DFT results

the reaction Ru(EtCp)2* → Ru(EtCp)* + (EtCp)* on Al/Ru-terminated RuAl(110) was studied in rev-vdW-DF2 (remark: the saddle is mainly another motion than the bond's breaking), where its breaking Ru-C bond distance at the TS equals 2.25 angstrom, its transition-state imaginary-mode wavenumber with immobile slab atoms, sign dropped equals 43 cm-1, its net QTAIM charge on the adsorbate in the transition state equals -0.23 e and its zero-point energy correction to the forward activation energy equals -0.12 eV.